Computed values

With DFT-PBE, we obtain for Al₃As₂Sb in Imm2, No. 44 a Hill-averaged shear modulus GH of 35.41 GPa, a VRH-averaged elastic modulus E of 88.82 GPa, an isotropic Poisson ratio (VRH) of 0.254, an empirically estimated Vickers hardness of 5.346 GPa and a polycrystalline P-wave velocity of 5.312 km/s.